Simulation summary

crystal	space group	functional	result	measured
MgV4W5	P4/mmm	r2SCAN	calculated density 12.67 g cm⁻³; ΔE vs. competing phases 241 meV per atom; energy of cohesion 5.86 eV atom⁻¹; N(EF) 0.87 per eV per atom	-
bismuth chromite	C2/c, No. 15	r2SCAN	calculated density 8.66 g cm⁻³; ΔE vs. competing phases 23 meV per atom; energy of cohesion 4.69 eV atom⁻¹	density 8.715 g/cm³ (perovskite, from unit-cell volume)
1T-hafnium ditelluride	-	rev-vdW-DF2	calculated density 8.04 g cm⁻³; ΔE vs. competing phases -92 meV per atom; N(EF) 0.30 per eV per atom	-
Pd3Ge4 (palladium germanide)	R-3m, No. 166	r2SCAN+rVV10	calculated density 8.41 g cm⁻³; ΔE vs. competing phases 131 meV per atom; energy of cohesion 4.47 eV atom⁻¹; N(EF) 0.36 per eV per atom	-
ilmenite-type sodium bismuthate(V)	-	r2SCAN	calculated density 6.49 g cm⁻³; ΔE vs. competing phases -20 meV per atom; energy of cohesion 3.65 eV atom⁻¹	density 6.5 g/cm³ (given as relative density)
RbMoO(PO4)Cl	P4/nmm, No. 129	r2SCAN+U	calculated density 3.43 g cm⁻³; ΔE vs. competing phases -14 meV per atom	-
IrSbSe4	P21/c, No. 14	r2SCAN+rVV10	calculated density 7.40 g cm⁻³; ΔE vs. competing phases 124 meV per atom; energy of cohesion 3.77 eV atom⁻¹	-
Mn3Co4Si (manganese cobalt silicide)	I4/mmm, No. 139	r2SCAN	calculated density 7.97 g cm⁻³; ΔE vs. competing phases 39 meV per atom; energy of cohesion 4.44 eV atom⁻¹; N(EF) 0.54 per eV per atom	-
Zr5CdIn3 intermetallic	P63/mcm, No. 193	r2SCAN	calculated density 7.59 g cm⁻³; ΔE vs. competing phases 5 meV per atom; energy of cohesion 4.43 eV atom⁻¹; N(EF) 0.73 per eV per atom	-
Cd5OS4	I-4m2, No. 119	r2SCAN	calculated density 5.07 g cm⁻³; ΔE vs. competing phases 48 meV per atom; energy of cohesion 2.85 eV atom⁻¹	-
ScNiB4 (scandium nickel boride)	Pbam, No. 55	r2SCAN	calculated density 4.66 g cm⁻³; ΔE vs. competing phases -29 meV per atom; energy of cohesion 6.18 eV atom⁻¹; N(EF) 0.30 per eV per atom	-
Zr2CuGeSi3	Cmcm, No. 63	r2SCAN	calculated density 5.86 g cm⁻³; ΔE vs. competing phases 14 meV per atom; energy of cohesion 5.32 eV atom⁻¹; N(EF) 0.27 per eV per atom	-
copper arsenate	P-1, No. 2	r2SCAN+U	calculated density 5.08 g cm⁻³; ΔE vs. competing phases -18 meV per atom	Cu3(AsO4)2 (lammerite, P21/c): density 5.18 g/cm³
Hg2Sn2Sb3P	C2, No. 5	r2SCAN+rVV10	calculated density 6.77 g cm⁻³; ΔE vs. competing phases 62 meV per atom; energy of cohesion 2.50 eV atom⁻¹; N(EF) 0.01 per eV per atom	-
Bi2CuFeO6 (bismuth copper iron oxide)	R3, No. 146	r2SCAN+U	calculated density 8.70 g cm⁻³; ΔE vs. competing phases 40 meV per atom	-
Ta3Mo intermetallic	Fm-3m, No. 225	r2SCAN	calculated density 15.35 g cm⁻³; ΔE vs. competing phases 57 meV per atom; energy of cohesion 7.39 eV atom⁻¹; N(EF) 1.01 per eV per atom	-
Cu2HgIn2S5	C2	r2SCAN	calculated density 5.39 g cm⁻³; ΔE vs. competing phases 13 meV per atom; energy of cohesion 3.33 eV atom⁻¹	-
InAl2N3 (indium aluminum nitride)	Cmc21, No. 36	r2SCAN	calculated density 4.92 g cm⁻³; ΔE vs. competing phases 8 meV per atom; energy of cohesion 5.10 eV atom⁻¹	-
Zn2PN3	Cmc21	r2SCAN	calculated density 5.40 g cm⁻³; ΔE vs. competing phases -202 meV per atom; energy of cohesion 4.00 eV atom⁻¹	-
CoRuF6 (cobalt ruthenium fluoride)	R-3, No. 148	r2SCAN	calculated density 4.59 g cm⁻³; ΔE vs. competing phases -47 meV per atom; energy of cohesion 4.13 eV atom⁻¹	-
Y2MgGa2 intermetallic	P4/mbm, No. 127	PBEsol	calculated density 5.02 g cm⁻³; ΔE vs. competing phases 6 meV per atom; N(EF) 0.67 per eV per atom	-
La5V2O12 (lanthanum vanadium oxide)	C2, No. 5	r2SCAN+U	calculated density 5.73 g cm⁻³; ΔE vs. competing phases 26 meV per atom	-
Bi4GaTe7 (bismuth gallium telluride)	P-3m1, No. 164	r2SCAN+rVV10	calculated density 7.50 g cm⁻³; ΔE vs. competing phases 54 meV per atom; energy of cohesion 2.80 eV atom⁻¹; N(EF) 0.39 per eV per atom	-
Bi2Sn2S5 (bismuth tin sulfide)	P-3m1, No. 164	rev-vdW-DF2	calculated density 5.90 g cm⁻³; ΔE vs. competing phases 27 meV per atom	-
Er2NiGe (erbium nickel germanide)	Amm2, No. 38	r2SCAN	calculated density 9.34 g cm⁻³; ΔE vs. competing phases 50 meV per atom; N(EF) 0.54 per eV per atom	-
Sc2SiS	I41/amd	r2SCAN+rVV10	calculated density 3.28 g cm⁻³; ΔE vs. competing phases 68 meV per atom; energy of cohesion 5.54 eV atom⁻¹; N(EF) 0.18 per eV per atom	-
Cs2LiNbS4 (cesium lithium niobium sulfide)	Fddd, No. 70	r2SCAN+rVV10	calculated density 3.25 g cm⁻³; ΔE vs. competing phases -8 meV per atom; energy of cohesion 4.26 eV atom⁻¹	-
Na2Pb3S4 (sodium lead sulfide)	C2/m, No. 12	r2SCAN+rVV10	calculated density 5.41 g cm⁻³; ΔE vs. competing phases 40 meV per atom; energy of cohesion 3.48 eV atom⁻¹	-
calcium chromite	Pnma, No. 62	r2SCAN	calculated density 4.84 g cm⁻³; ΔE vs. competing phases -67 meV per atom; energy of cohesion 5.64 eV atom⁻¹	density 4.87 g/cm³ (β)
Li3RuO4 (lithium ruthenium oxide)	P2/c, No. 13	r2SCAN	calculated density 4.35 g cm⁻³; ΔE vs. competing phases -23 meV per atom; energy of cohesion 4.61 eV atom⁻¹	-
La2SeF4	R-3m, No. 166	r2SCAN	calculated density 6.10 g cm⁻³; ΔE vs. competing phases -16 meV per atom; energy of cohesion 6.01 eV atom⁻¹	-
AlZr3N4 (aluminum zirconium nitride)	Pm-3m, No. 221	r2SCAN	calculated density 6.42 g cm⁻³; ΔE vs. competing phases 312 meV per atom; energy of cohesion 6.54 eV atom⁻¹; N(EF) 0.29 per eV per atom	-